Computed values

crystal	system	functional	remark	result
the reaction CH3* → CH2* + H* on Ni-terminated δ-Ni2Si(100) (axes b < a < c) precovered with 7.6 CH3 per nm²	1.05 nm² cell	optB88-vdW//rev-vdW-DF2	not checked against measurements; the layer rearranges into a higher form than its reference, and a lower one may exist; the search may have missed a lower arrangement of the layer	reaction energy relative to isolated adsorbed species, without coadsorbate interactions 0.39 eV
PF* → F* + P* on Al-terminated Ni$_2$Al$_3$(10-11)	-	optB88-vdW//rev-vdW-DF2	not checked against measurements	reaction energy relative to isolated adsorbed species, without coadsorbate interactions -2.42 eV
elementary step SiBrI$_3$* → SiBrI$_2$* + I* on the Si-terminated ZrSi$_2$(021) surface, axes c < a < b	-	r²SCAN+rVV10//rev-vdW-DF2	not checked against measurements; an adsorbed state has a lower form, perhaps behind a barrier	reaction energy relative to isolated adsorbed species, without coadsorbate interactions -2.12 eV
dimer-reconstructed Ge(100)-(2×1) surface with each dimer atom capped by one F	etch step (*Ge)2(*GeF)GeF + F(g) → (*Ge)2GeF2 + *GeF• (F• breaking the Ge-Ge dimer bond), in-plane supercell area: 1.28 nm2	RPBE//r²SCAN+rVV10	not checked against measurements	reaction energy from the separated reactants to the product -3.29 eV
CH$_3$CH$_2$OH* → CH$_3$CHOH* + H*, Ir(111), 2.5 Me-amd nm⁻² precoverage	1.61 nm² cell, Me-amd: N,N'-dimethylacetamidinate	optB88-vdW//rev-vdW-DF2	not checked against measurements	reaction energy relative to isolated adsorbed species, without coadsorbate interactions 0.07 eV
elementary step CoCl$_2$* → CoCl* + Cl* on CoAl(110) (Al/Co termination, CH$_3$CH(CH$_2$)CH$_3$ precoverage 3.3 nm⁻²)	periodic surface cell of 0.91 square nanometres	r²SCAN+rVV10//rev-vdW-DF2	this method puts whole depositions too far uphill; the energy of spin polarization is rev-vdW-DF2's; the slab's lower magnetic state isn't used; may be off by tenths of an eV, from the treatment of spin	reaction energy relative to isolated adsorbed species, without coadsorbate interactions -1.04 eV
Si$_2$H$_6$* + F* → SiH$_3$SiH$_2$* + HF* step on the (110) facet of tetragonal-phase MoSi$_2$ with Mo/Si termination	-	r²SCAN+rVV10//rev-vdW-DF2	not checked against measurements; an adsorbate has partly split	reaction energy relative to isolated adsorbed species, without coadsorbate interactions 0.55 eV
reaction Hf(N(CH3)2)3(Cp)* → Hf(CH3NCH2)(N(CH3)2)2(Cp)* + H* on Si-terminated HfSi(210) (axes b < c < a)	-	optB88-vdW//rev-vdW-DF2	this method puts whole depositions too far uphill	reaction energy relative to isolated adsorbed species, without coadsorbate interactions -0.33 eV
surface reaction SiH(ads) → H(ads) + Si(ads) on Rh(100)	-	r²SCAN+rVV10//rev-vdW-DF2	not checked against measurements	reaction energy relative to isolated adsorbed species, without coadsorbate interactions -0.27 eV
CH$_3$CH$_2$OH* → CH$_3$CH$_2$O* + H* on acac-precovered Mo(110) (2.3 acac/nm²)	1.75 nm² cell, acac: acetylacetonate	optB88-vdW//rev-vdW-DF2	not checked against measurements; the layer has a lower arrangement that the search missed	reaction energy relative to isolated adsorbed species, without coadsorbate interactions -1.38 eV
reaction NiCp(NO)* → Ni(Cp)* + NO* on Al-terminated NiAl(100)	-	RPBE//rev-vdW-DF2	this method puts whole depositions too far uphill; an adsorbate's ring lies on the surface, and has nearly left its metal	reaction energy relative to isolated adsorbed species, without coadsorbate interactions -1.86 eV
borosilicate glass (BSG) with 4 B atoms per 15 Si atoms (Si$_{30}$B$_8$O$_{72}$ cell)	reaction Si-O + HCl → Si-Cl + H-O of one molecule with one Si-O bond, site-averaged over 3 representative bonds	rev-vdW-DF2 on r²SCAN+rVV10 geometries	the same calculation in r2SCAN+rVV10 missed its lab check on reaction energies; the glass is a bond-switching model	reaction energy relative to the gas-phase molecule and the pristine glass (negative = exothermic) 0.91 eV
hydrogen-passivated Si(100)-2×1 surface with one hydrogen atom on each dimer atom	etch step (*Si)2(*SiH)SiH + F2(g) → (*Si)2SiHF + *SiHF (F2 breaking the Si-Si dimer bond; biaxially strained by -2%), lateral cell size: 1.14 nm²	r²SCAN+rVV10	not checked against measurements; the molecule's second half may instead land elsewhere or escape	reaction energy from separated reactants to product -7.80 eV
bare rutile SnO2(110)	ligand transfer O* + BF3 → O-BF2* + F*, which hands F to a top Sn atom (originally bonded to 5 O), 1.29 nm² cell	HSE06-D3(BJ)//r²SCAN+rVV10	not checked against measurements; sensitive to the slab's thickness	energy of reaction at the most stable site found, referenced to the separated reactants -1.72 eV
the reaction Al(N(CH3)2)* → Al* + N(CH3)2* on Al/Rh-terminated RhAl(110) precovered with 15.8 Al per nm²	1.01 nm² cell	rev-vdW-DF2	this method puts whole depositions too far uphill; the surface itself rearranges	reaction energy relative to isolated adsorbed species, without coadsorbate interactions 0.35 eV
the reaction Al(CH3)3Cl* + TiCl3* → Al(CH3)2Cl* + Ti(CH3)Cl3* on Al-terminated Al3Ti(110)	-	rev-vdW-DF2	this method puts whole depositions too far uphill; an adsorbate has partly split	reaction energy relative to isolated adsorbed species, without coadsorbate interactions -0.68 eV
otherwise clean GaAs(111)A-2×2	reaction C(CH3)3* → H* + CH2C(CH3)2(g) (β-hydride elimination; the group's β H atom goes to a surface As atom that is bonded to its site) at two bonded surface atoms (Ga-C(CH3)3 and bare As), 1.66 nm² cell	RPBE//r²SCAN+rVV10	not checked against measurements	reaction energy to the separated products 1.15 eV; ΔE$_r$ to the adsorbed product state, prior to desorption 1.71 eV; desorption energy of the gas-phase product -0.55 eV
Al–F bond cleavage (Al(N(CH$_3$)$_2$)3F* → Al(N(CH$_3$)$_2$)3* + F*) on the Al/Ru termination of RuAl(110)	-	rev-vdW-DF2	this method puts whole depositions too far uphill	reaction energy relative to isolated adsorbed species, without coadsorbate interactions 0.37 eV
hydroxylated monoclinic HfO$_2$ (-111) with terminal OH, bridging OH and H$_2$O densities of 2.3, 2.3 and 2.3 nm⁻² respectively	reaction O-H* + SiH3(NiPr2) → O-SiH3* + HNiPr2 (first ligand exchange), 1.31 nm² simulation cell	RPBE//r²SCAN+rVV10	not checked against measurements; the by-product is still bonded	energy of the adsorbed products relative to the separated reactants, before desorption 0.77 eV; desorption energy of the gas-phase product -0.28 eV
vitreous SrTiO$_3$	reaction Ti-O + HF → Ti-F + H-O of one molecule with one Ti-O bond, one reaction site chosen for a low transition state: 1.8 Å bond, attacked Ti 5-fold coordinated by O, leaving O linked to 1 Ti and 3 Sr, making angles of 100°, 100° and 106° with the bond	PBE0-D3(BJ) on r²SCAN+rVV10 geometries	the same calculation in r2SCAN+rVV10 missed its lab check on reaction energies; a learned potential made the glass; other bonds change too; the search is unsure in glasses with a metal; the molecule falls apart with no barrier; the attacked bond doesn't fully break	reaction energy relative to the gas-phase molecule and the pristine glass (negative = exothermic) -1.66 eV
(0001) face of 4H-SiC with one hydrogen atom bonded to every surface silicon atom	etch step (*C)2SiF2 + HF(g) + H2O(g) → (*C)SiF3 + *CH + H2O(g) (HF breaking the Si-C back bond, with H2O as the proton's relay; once the site has reacted with 1 HF), lateral cell size: 0.98 nm²	r²SCAN+rVV10	not checked against measurements; on the hexagonally stacked one of this polytype's two terraces; other bonds change too	overall reaction energy (isolated reactants to isolated products) -0.73 eV; reaction energy before product desorption (relative to isolated reactants) -0.88 eV
dissociation of Mo(NH$_3$)P(PF$_3$)$_2$* into Mo(NH$_3$)P(PF$_3$)* and PF$_3$* on Mo/N-terminated β-Mo$_2$N(001)	-	RPBE//rev-vdW-DF2	this method puts whole depositions too far uphill	reaction energy relative to isolated adsorbed species, without coadsorbate interactions 0.35 eV
AlCl₃F* → AlCl₂F* + Cl* on D0₂₃-ZrAl₃(110), Al-terminated	-	r²SCAN+rVV10//rev-vdW-DF2	this method puts whole depositions too far uphill	reaction energy relative to isolated adsorbed species, without coadsorbate interactions -0.47 eV
reaction TiCpCl2* → TiCpCl* + Cl* on Si-terminated TiSi(210) (axes b < c < a)	-	optB88-vdW//rev-vdW-DF2	this method puts whole depositions too far uphill	reaction energy relative to isolated adsorbed species, without coadsorbate interactions 0.28 eV
the reaction CH2C* → CHC* + H* on Ni/Si-terminated NiSi(010) (axes b < a < c)	-	optB88-vdW//rev-vdW-DF2	not checked against measurements	reaction energy relative to isolated adsorbed species, without coadsorbate interactions 0.68 eV
the reaction HCOOH* → HCO* + OH* on Ru(10-15) precovered with 1.8 PhEt per nm²	1.69 nm² cell, PhEt: ethylbenzene	RPBE//rev-vdW-DF2	not checked against measurements; an adsorbed state may be short-lived	reaction energy relative to isolated adsorbed species, without coadsorbate interactions -0.84 eV
amorphous HfSiO4	reaction Hf-O + HBr → Hf-Br + H-O of one molecule with one Hf-O bond, lowest found in a search over such bonds	PBE0-D3(BJ) on r²SCAN+rVV10 geometries	the same calculation in r2SCAN+rVV10 missed its lab check on reaction energies; a learned potential made the glass; the search is unsure in glasses with a metal; the attacked bond doesn't fully break	reaction energy relative to the gas-phase molecule and the pristine glass (negative = exothermic) -1.45 eV
elementary step AlH$_3$(ads) + CuCl(ads) → AlH$_3$Cl(ads) + Cu(ads) on θ-CuAl$_2$(101) (Al/Cu termination)	-	rev-vdW-DF2	this method puts whole depositions too far uphill	reaction energy relative to isolated adsorbed species, without coadsorbate interactions 0.03 eV
the reaction AlH(Me-amd)* → AlH* + Me-amd* on Al/Cu-terminated η2-CuAl(001) (axes b < c < a)	Me-amd: N,N'-dimethylacetamidinate	optB88-vdW//rev-vdW-DF2	this method puts whole depositions too far uphill	reaction energy relative to isolated adsorbed species, without coadsorbate interactions 0.17 eV
clean Ta(110)	reaction NMe2* → MeN=CH2* + H* (ligand's decomposition on a metal; following HNMe2 → NMe2* + H), 1.23 nm² simulation cell	rev-vdW-DF2//r²SCAN+rVV10	not checked against measurements; other bonds change too; the starting surface has a lower form	reaction energy (ΔE$_{rxn}$) -2.58 eV
amorphous GeO2	reaction Ge-O + NH3 → Ge-NH2 + H-O of one molecule with one Ge-O bond, at one 1.77 Å bond picked as typical, with the attacked Ge bonded to 4 O, and the leaving O to 2 Ge at an angle of 113° to the bond	PBE0-D3(BJ) on r²SCAN+rVV10 geometries	the same calculation in r2SCAN+rVV10 missed its lab check on reaction energies; a learned potential made the glass; other bonds change too; the attacked bond doesn't fully break	reaction energy relative to the gas-phase molecule and the pristine glass (negative = exothermic) 0.53 eV
surface reaction CH$_3$CCH_ads → CH$_3$C_ads + CH_ads at the Co/Si-terminated (110) surface of CoSi$_2$	-	RPBE//rev-vdW-DF2	not checked against measurements	reaction energy relative to isolated adsorbed species, without coadsorbate interactions 0.28 eV